compound, space group, case, functional, remark, result
tetragonal Hf2CS2, No. 139, -, r²SCAN+D3(BJ), doubtful, average DOS within approximately ±0.2 eV of the Fermi level 0.047 states/eV per atom
orthorhombic HfTi2NbSi4, No. 47, +2.4% biaxial strain in the (001) plane, DFT-PBE, -, average DOS within approximately ±0.2 eV of the Fermi level 0.595 states/eV per atom; E(ε) − E(0) 8.219 meV atom⁻¹; average of the two in-plane principal stresses (tension taken as positive) 3.398 GPa
cubic Cs2SeBrF6, No. 225, -, DFT (LDA), -, average DOS within approximately ±0.2 eV of the Fermi level 0.396 states/eV per atom
ReMoS4, -, "nanosheet, -0.8% uniaxial strain in its plane, at right angles to a shortest lattice vector", DFT-PBE, -, average DOS within approximately ±0.2 eV of the Fermi level 0.506 states/eV per atom
trigonal VZrTiN3, No. 156, -, DFT-PBEsol, -, average DOS within approximately ±0.2 eV of the Fermi level 0.495 states/eV per atom
orthorhombic YVCoCu, No. 38, -, DFT-PBEsol, -, average DOS within approximately ±0.2 eV of the Fermi level 0.748 states/eV per atom; Fermi velocity averaged over the Fermi surface 1.799 10⁵ m/s
trigonal CoIr2, No. 164, -, DFT-PBE, -, average DOS within approximately ±0.2 eV of the Fermi level 1.050 states/eV per atom; Fermi velocity averaged over the Fermi surface 4.723 10⁵ m/s; spin polarisation of the electronic states near the Fermi level -14.82 %; largest local magnetic moment (spin contribution) 1.479 μB
Ti2InN MAX phase, -, at 3 GPa, DFT-PBEsol, -, average DOS within approximately ±0.2 eV of the Fermi level 0.531 states/eV per atom
tetragonal Mn2Ag3Ni3, No. 115, -, DFT (LDA), doubtful, average DOS within approximately ±0.2 eV of the Fermi level 0.254 states/eV per atom; spin polarisation of the electronic states near the Fermi level 43.58 %
monoclinic Au2As2S3TeSe2, No. 8, on the lattice of Ag2As2S3TeSe2, DFT-PBE, -, average DOS within approximately ±0.2 eV of the Fermi level 0.327 states/eV per atom
tetragonal BaNiHfO4, No. 107, -, DFT-PBEsol, doubtful, average DOS within approximately ±0.2 eV of the Fermi level 0.224 states/eV per atom
tetragonal PbRu2SnO6, No. 123, -, DFT (LDA), -, average DOS within approximately ±0.2 eV of the Fermi level 0.957 states/eV per atom
LaNiAl, P-62m, -, DFT-PBE, -, average DOS within approximately ±0.2 eV of the Fermi level 0.764 states/eV per atom
C15 CaPt2, -, at 1.5 GPa, DFT-PBE, -, average DOS within approximately ±0.2 eV of the Fermi level 0.703 states/eV per atom
orthorhombic SiC (carborundum), No. 69, -, DFT-PBEsol, -, average DOS within approximately ±0.2 eV of the Fermi level 0.338 states/eV per atom
orthorhombic PdNiGeSi, No. 31, -3% biaxial strain in the (001) plane, DFT-PBEsol, -, average DOS within approximately ±0.2 eV of the Fermi level 0.308 states/eV per atom; E(ε) − E(0) 20.02 meV atom⁻¹; average of the two in-plane principal stresses (tension taken as positive) -7.558 GPa
LiZr2S4, C2/m, "-3.6% biaxial strain in the (100) plane, other dimensions held", DFT-PBE, -, average DOS within approximately ±0.2 eV of the Fermi level 0.281 states/eV per atom; E(ε) − E(0) 29.02 meV atom⁻¹; average of the two in-plane principal stresses (tension taken as positive) -6.758 GPa
rhombohedral NiCu4Al2, No. 160, +0.75% biaxial strain in the (0001) plane, DFT-PBE, -, average DOS within approximately ±0.2 eV of the Fermi level 0.391 states/eV per atom; E(ε) − E(0) 0.919 meV atom⁻¹; average of the two in-plane principal stresses (tension taken as positive) 1.646 GPa
orthorhombic FeCoPdNi, No. 47, -, DFT-PBE, -, average DOS within approximately ±0.2 eV of the Fermi level 0.697 states/eV per atom; spin polarisation of the electronic states near the Fermi level -55.80 %; largest local magnetic moment (spin contribution) 2.846 μB
tetragonal ScNbGe4, No. 97, -, LDA+SOC, -, average DOS within approximately ±0.2 eV of the Fermi level 0.396 states/eV per atom
rhombohedral NiCu, No. 166, on the lattice of IrCu, DFT-PBEsol, doubtful, average DOS within approximately ±0.2 eV of the Fermi level 1.086 states/eV per atom; spin polarisation of the electronic states near the Fermi level -48.08 %
tetragonal NbMoRu2, No. 123, "+1.5% biaxial strain in the (100) plane, other dimensions held", MS2, -, average DOS within approximately ±0.2 eV of the Fermi level 1.103 states/eV per atom; E(ε) − E(0) 12.87 meV atom⁻¹; average of the two in-plane principal stresses (tension taken as positive) 8.841 GPa
ThCr2Si2-type BaNi2As2, -, -, DFT-PBE, -, average DOS within approximately ±0.2 eV of the Fermi level 0.768 states/eV per atom
monoclinic CoNi3Ge2Si2, No. 6, -, DFT-PBE, -, average DOS within approximately ±0.2 eV of the Fermi level 0.304 states/eV per atom